Rb2BaThS4 (P2/m) was studied in r2SCAN, where its static k value equals 12.

Ni2Zn2Ge (P-3m1) was studied in HSEsol, where its lowest zone-center optical phonon frequency (negative if imaginary) equals 130.8 cm-1.